GGA-PBEsol gives tetragonal intermetallic MnFeGa in I4mm (remark: doubtful) a density of states within about 0.4 eV of the Fermi level of 0.872 states/eV per atom, a spin polarisation near the Fermi level of 11.27 % and a largest spin moment on one atom of 0.765 μB. r²SCAN gives a (010)-oriented surface of monoclinic PtNi3Si4 (platinum nickel silicide) in P2_1/m (d_slab = 3.4 Å) a mean distance to the nearest neighbour of 2.268 Å, a distance between the film's outermost nuclei of 2.715 Å and a shortest distance between two atoms of 2.229 Å. rVV10 gives the (101) surface of MnAl in P4/mmm (12.8 Å film) a work function of 4.75 eV. r²SCAN predicts that rhombohedral Mg8LaSb6 (magnesium lanthanum antimonide) in R-3 has a density of states within about 0.4 eV of the Fermi level of 0.222 states/eV per atom. DFT-LDA gives tetragonal intermetallic AgCu5 in P4/mmm a density of states within about 0.4 eV of the Fermi level of 0.302 states/eV per atom. GGA-PBEsol predicts that monoclinic Cd2Zn4S2Te3Se in Cm has an energy of mixing from CdZn2STe2 and CdZn2SSe2 in the P3m1 structure of 4.829 meV/atom. r²SCAN predicts that tetragonal intermetallic Cu8In in I4/mmm has a lattice constant a of 7.798 Å, a lattice constant c of 3.703 Å, a density of 9.191 g/cm³, a mean distance to the nearest neighbour of 2.502 Å and a shortest distance between two atoms of 2.480 Å. DFT-LDA predicts that a Ge_As center in tetragonal In4NPAs2 in P-42m (on 1 of 8 sublattice sites) has a substitution energy of 1.11 eV. LC-ωPBE gives Pb substituting for Sc (site 2 of 3) in Sc3InAl2N6 in Pm (1 in 12) (remark: doubtful) a calculated widest gap near the Fermi level of 5.354 eV. HSE gives Cu4ZnCdGe2S2Se6 in Cm a formation energy of -0.49 eV per atom. PET-MAD-S 1.6 (machine-learned potential) predicts that Cu3AgSb4S8 in Pm has a bulk modulus of 41 GPa. TASK predicts that a 2D sheet of tetragonal AcSbOSe2 in P4/nmm (layer count 1) has an ionization energy of 4.98 eV.